DFT-HSE06 predicts that the Au_Zn defect in wurtzite zinc(II) oxide (charge +2, spin 1/2, about Cs symmetry, nucleus: Zn with 4 O at 1.94 to 2.01 Å, 2.01 Å from the atom with the most spin, mean of 2 alike) (remark: the isotropic part lacks core polarization) has a principal ⁶⁷Zn hyperfine value (smallest in size) of -13.2 MHz, a principal ⁶⁷Zn hyperfine value (middle in size) of -15.5 MHz and a principal ⁶⁷Zn hyperfine value (largest in size) of -19.8 MHz. r2SCAN+rVV10 predicts that the 180° domain wall parallel to (112̄0) in Al₀.₆₆₇Sc₀.₁₆₇Ga₀.₁₆₇N (wurtzite, P6_3mc) (armchair domain wall, single random-alloy snapshot (240 sites)) has a mean bond length of Al (inside a domain) of 1.901 Å, a mean bond length of Sc (inside a domain) of 2.063 Å, a mean bond length of Ga (inside a domain) of 1.951 Å, a mean bond length of Al (at the wall) of 1.895 Å, a mean bond length of Sc (at the wall) of 2.057 Å and a mean bond length of Ga (at the wall) of 1.948 Å. DFT-HSE06 gives monoclinic (P21/c) ZrO₂ with La on 3.12% and Ga on 3.12% of cation sites and compensating vacancies on 1.56% of O sites (fully relaxed, single Zr₃₀LaGaO₆₃ SQS) (remark: not checked against measurements) a shortest edge of the pseudocubic cell of 5.155 Å, a middle edge of the pseudocubic cell of 5.194 Å and a longest edge of the pseudocubic cell of 5.338 Å. CCSD(T)//ωB97X-D3(BJ) gives the gas-phase dissociative electron attachment e⁻ + nPrCOOH → nPr + HOCO⁻ (parent molecule: butyric acid) (remark: not checked against measurements) a thermochemical threshold energy at 0 K of 2.52 eV. r2SCAN+rVV10 gives wurtzite GaN doped with 16.7% Y on the cation sites (film orientation (0001), -1% biaxial strain, Ga₄₀Y₈N₄₈ simulation cell, one quasi-random structure) a mean Bader charge of Ga of 1.64 e, a mean Bader charge of Y of 1.99 e and a mean Bader charge of N of -1.70 e. harmonic transition-state theory on r2SCAN+rVV10//rev-vdW-DF2 gives SiBrCl(ads) → SiCl(ads) + Br(ads) on Si-terminated TaSi₂(101̄2) (remark: the same calculation in rev-vdW-DF2 missed its lab check on barriers) a log10 of the forward rate constant in s⁻¹ (200 °C) of 10.8, a log10 of the forward rate constant in s⁻¹ (300 °C) of 11.1, a log10 of the forward rate constant in s⁻¹ (400 °C) of 11.3 and a log10 of the backward rate constant in s⁻¹ (300 °C, per site at unit coverages) of 3.3. LAK on r2SCAN geometries gives an O atom (bonded to 2 In and 1 Ga; to 3 In and 1 Ga without the defect; 3.45 Å from the defect) at interstitial H (charge -1; as a hydroxyl; nearest metals Zn at 2.4 Å, Ga at 2.4 Å, Ga at 2.8 Å, Ga at 3.4 Å and Ga at 3.6 Å) in amorphous InGaZnO₄ generated with a cooling rate of 270 K/ps (remark: such values missed their lab check; a learned potential made the glass; metals trap two of the electrons, and in HSE06 such forms are almost never as stable as charge +1; includes a lasting rearrangement of the glass) a quadrupole coupling C_Q of ¹⁷O of 4.13 MHz. ωB97M-V//ωB97X-D3(BJ) gives gaseous GeMe3(StBu) (name: (tert-butanethiolato)trimethylgermane) (remark: not checked against measurements; the ion is at best metastable) an adiabatic electron affinity of -0.61 eV and an anion vertical detachment energy of 1.16 eV. r2SCAN+rVV10 predicts that the ligand transfer F* + AlCl(CH3)2 → CH3* + AlFCl(CH3), which hands CH3 to a top Sn atom (originally bonded to 5 O and 1 F) on fluorine-terminated rutile SnO₂(110) at 9.3 F nm⁻² (1.29 nm² surface cell) (remark: this method missed its lab check on barriers; a barrierless path may exist; a higher saddle may lie on the way; a lower path may exist; much of the barrier may be the way back from a partly reacted state; other bonds change too; sensitive to the slab's thickness; the path was followed in a higher electronic state) has a transition-state energy (relative to the separated reactants) of -0.27 eV and a reverse barrier (from the adsorbed products) of 1.63 eV. PBE0-D3(BJ)//ωB97X-D3(BJ) gives the gas-phase ion-pair formation e⁻ + W(NtBu)2(NMe2) → W(NtBu)2⁺ + NMe2⁻ + e⁻ (remark: not checked against measurements) a thermochemical threshold energy at 0 K of 9.96 eV. LAK + Boltzmann transport with a constant relaxation time predicts that LuAgPb (P-62m) (r2SCAN structure) (remark: the same calculation in r2SCAN missed its lab check on Hall coefficients for a constant mean free path; so anisotropic that a polycrystal's value can lie far from the mean) has an ordinary weak-field Hall coefficient at 295 K (negative if electron-like) (field along a) of -32.8 ×10⁻¹⁰ m³/C, an ordinary weak-field Hall coefficient at 295 K (negative if electron-like) (field along c) of 202 ×10⁻¹⁰ m³/C and an ordinary weak-field Hall coefficient at 295 K (negative if electron-like) (averaged over directions) of 45.5 ×10⁻¹⁰ m³/C. HSE06 band edges on the r2SCAN+rVV10 line-up predicts that a short-circuited metal-insulator-metal stack (metal: Cu(111), insulator: wurtzite Al₀.₇₅Y₀.₂₅N(0001)) (8 cation layers thick, ordered alloy with minority cations in zigzag chains, fcc Cu strained to match the film, abrupt interfaces, single domain) (remark: this method missed its lab check) has an electron barrier (interface that the polarization points away from) of 1.62 eV, an electron barrier (interface that the polarization points toward) of 1.73 eV, a hole barrier (interface that the polarization points away from) of 2.42 eV and a hole barrier (interface that the polarization points toward) of 2.31 eV. DFT-r2SCAN gives an O atom (bonded to 2 In and 1 Ga at 1.85 to 2.17 Å) in amorphous In-Ga-Zn oxide (In:Ga:Zn = 3:1:2) (defect-free, quenched sample 4) (remark: such values missed their lab check; a learned potential made the glass) a quadrupole coupling C_Q of ¹⁷O of 4.39 MHz and a field-gradient asymmetry η of 0.78. transition-state theory on r2SCAN+rVV10 (no better than guessing on published processes) gives the initial uptake of MoO2Cl2 after the inhibitor butyl(dimethylamino)dimethylsilane (100 Pa; a layer with a one-molecule gap in each cell wherever it stays) on bare Mo(110) versus amorphous SiO2 with 4.1 OH per nm² (precursor at 10 Pa) (remark: this method missed its lab check on sticking probabilities; first steps on ideal surfaces, not a film's selectivity; one patch of a glass that a learned potential made; the slab has a lower form; this approach missed its lab check on selectivity; uptake on Mo(110) is rough; uptake on SiO2 may be too high) a log10 of the uptake rate on Mo(110) over that on SiO2 (250 °C) of 5.2 and a log10 of the uptake rate on Mo(110) over that on SiO2 (400 °C) of 5.1. harmonic transition-state theory on optB88-vdW//rev-vdW-DF2 predicts that the reaction AlH2(acac)* → AlH2* + acac* on Cu(111) (acac: acetylacetonate) (remark: the same calculation in rev-vdW-DF2 missed its lab check on barriers; only an estimate, as no saddle converged; further bonds break past the saddle) has a log10 of the forward rate constant in s⁻¹ (200 °C) of -7.4, a log10 of the forward rate constant in s⁻¹ (300 °C) of -3.8, a log10 of the forward rate constant in s⁻¹ (400 °C) of -1.2, a log10 of the backward rate constant in s⁻¹ (300 °C, per site at unit coverages) of 11.7 and a log10 of the reaction probability per collision from the gas (300 °C) of -9.7. r2SCAN-D4//ωB97X-D3(BJ) gives an intermediate minimum on the potential energy surface for the gas-phase oxidative addition Co(CH₂CHCH₂)(CO)₂ + H₂ → CoH₂(CH₂CHCH₂)(CO)₂ (2S+1 = 1, both reactant-side and product-side bonds present) (remark: not checked against measurements) an enthalpy at 298 K relative to the separated reactants of -11.6 kJ/mol. DFT-PBEsol gives the band of the O-H stretch of OH bonded to two Al and Hf (one mode per cell) at the reacting site after the step O-H* + Hf(OMe)4 → O-Hf(OMe)3* + MeOH on α-Al₂O₃(0001) (hydroxylated, bridging OH: 15.3 nm⁻²) (cell area 1.4 nm²) (remark: not checked against measurements; the product may have lower forms; rough, from few k-points) an infrared intensity (per cell, summed over both in-plane directions) of 87 km/mol. B2GP-PLYP-D3(BJ)//ωB97X-D3(BJ) predicts that the gas-phase dissociative ionization e⁻ + La(iPrCp)2 → La(iPrCp)⁺ (rearranged) + iPrCp + 2 e⁻ (remark: not checked against measurements) has a thermochemical threshold energy at 0 K of 9.02 eV. transition-state theory on RPBE//r2SCAN+rVV10 predicts that the ligand transfer F* + HI → I* + HF, which hands I to a top In atom (originally bonded to 3 O and 3 F) on fluorine-terminated bixbyite-type In₂O₃(111) with a F surface density of 3.4 nm⁻² (1.78 nm² surface cell) (remark: r2SCAN+rVV10 missed its lab check on barriers) has a log10 of the rate of crossing the barrier in s⁻¹ (from the gas at 1 Torr, per free site, 150 °C) of -7.7, a log10 of the rate of crossing the barrier in s⁻¹ (from the gas at 1 Torr, per free site, 250 °C) of -5.8 and a log10 of the rate of crossing the barrier in s⁻¹ (from the gas at 1 Torr, per free site, 350 °C) of -4.4. r2SCAN+rVV10 gives the Ruᵢ defect in α-germanium monoselenide (remark: the spin is unsure; a lower state may be missing) a unpaired electrons (charge +2) of 0.0, a unpaired electrons (charge 0) of 0.0, a unpaired electrons (charge -1) of 1, a unpaired electrons (charge -2) of 0.0 and a local moment on the Ru atom (charge -1, in its PAW sphere) of 0.30 μB. a mean-field microkinetic model on optB88-vdW//rev-vdW-DF2 (worse than guessing on published processes) predicts that Mo deposition on an Mo(110) substrate by thermal ALD with sequential exposures to Mo(PF₃)₆ and then O₃ (doses: 10 Pa for 2 s then 100 Pa for 10 s, with 5 s purges) (remark: this model missed its lab check; saturation is unsure, as dense layers rebuild the surface; no growth of Mo, with solid MoO2 favoured; that may be false, as this functional puts deposition too far uphill) has a net Mo growth per cycle (100 °C) of 0.00 atoms/nm², a net Mo growth per cycle (200 °C) of 0.00 atoms/nm², a net Mo growth per cycle (300 °C) of 0.00 atoms/nm² and a net Mo growth per cycle (400 °C) of 0.00 atoms/nm². TASK gives interstitial O near the interface of HfO₂/SiO₂ on Si(001) (in amorphous SiO₂, 1.1 Å from interface 1 (SiO₂ on the top Si(001) surface), bonded to 2 Si for q = 0 and 2 Si for q = -2) (remark: one site in one model; shallow levels aren't counted; the defect moves or rebonds away from this site; its depth differs with its charge) a stable charge with the Fermi level at the VBM of Si of 0.00 e and a stable charge with the Fermi level at the CBM of Si of -2 e. HSE06 on r2SCAN geometries predicts that ZnO (P63mc) with Sb on 2.78% of the Zn sites (1.2×10²¹ cm⁻³) (periodic array of neutral dopants, at the undoped r2SCAN lattice, site symmetry 3m, no spin-orbit coupling) (remark: this method missed its lab check; another form is close in energy, and other methods may prefer it) has a Fermi level above the valence band edge of 3.617 eV, a rise of the absorption edge of 1.248 eV, an optical effective mass of the electrons of 0.507 m_e and a unscreened plasma energy of 1.79 eV. ωB97X-D3(BJ) gives the metathesis reaction RhF₆ + Al(CH₃)₂Cl → RhClF₅ + Al(CH₃)₂F in the gas phase a reaction entropy at 298 K and 1 bar of 30.9 J/(mol K) and a zero-point contribution to the reaction enthalpy of -3.7 kJ/mol. HSE06 on r2SCAN geometries gives an O atom (bonded to 2 In, 1 Ga and 1 Zn at 1.90 to 2.40 Å) in amorphous multicomponent oxide with In, Ga and Zn cations in a mole ratio of 2:1:1 (quenched, defect-free, sample ID 7) (remark: such values missed their lab check; a learned potential made the glass) a quadrupole coupling C_Q of ¹⁷O of 2.94 MHz. HSE06 on r2SCAN geometries gives an In atom (bonded to 6 O; 2.83 Å from the defect) at interstitial H (charge -1; as a hydroxyl; nearest metals Ga at 2.5 Å, In at 2.6 Å, Ga at 2.6 Å, In at 2.8 Å and Ga at 2.9 Å) in amorphous indium gallium oxide with an atomic In:Ga ratio of 1:2 (remark: such values missed their lab check, which had only other elements; a learned potential made the glass; metals trap two of the electrons, and in HSE06 such forms are almost never as stable as charge +1; includes a lasting rearrangement of the glass) a quadrupole coupling C_Q of ¹¹⁵In of 138 MHz. optB88-vdW//rev-vdW-DF2 gives the reaction CH3C(CH3)CHC(CH3)CH3* → Hdmpd* + H* on Ru(0001) (Hdmpd: 2,4-dimethyl-1,3-pentadiene) (remark: the same calculation in rev-vdW-DF2 missed its lab check) an activation barrier from the adsorbed reactant of 0.50 eV. rev-vdW-DF2 predicts that IrCl(CO)* → IrCl* + CO* on Ir(111) (remark: this method puts whole depositions too far uphill) has a reaction energy (each species adsorbed separately) of -0.28 eV. DFT-r2SCAN predicts that substitutional Si on the Pt site at the (111) intrinsic stacking fault in cubic platinum (Fm3̄m, #225) (remark: not checked against measurements; a lower structure may be missing; may be too low, as whole planes slid) has a segregation energy (on the site nearest the fault plane, negative if bound) of -0.826 eV. ωB97M-V//ωB97X-D3(BJ) predicts that the vapor-phase elimination of atomic O from NbO(OH)₃ to give Nb(OH)₃ (remark: not checked against measurements; a ground state's spin is unsure) has a bond dissociation energy at 0 K of 7.65 eV. ωB97M-V//ωB97X-D3(BJ) predicts that the gas-phase dissociation RhF(NH2)⁺ → Rh(NH2) + F⁺ (remark: not checked against measurements; a ground state's spin is unsure) has a dissociation energy at 0 K of 12.45 eV. PBEsol on r2SCAN+rVV10 geometries predicts that a free-standing (100) film of 2 cation layers cut from body-centred tetragonal (P42/mnm) AlN (orientation given in the axes of a 5.3 × 5.3 × 3.1 Å cell, both faces clean) (remark: not checked against measurements; the film left that phase as it relaxed, and what it became depends on the search) has an excess energy per surface area (mean of both faces, relative to the crystal) of 1.423 J/m², an energy relative to the bulk wurtzite (P63mc) phase of 802.0 meV per cation and a magnitude of the difference between its faces' vacuum levels of 0.00 eV.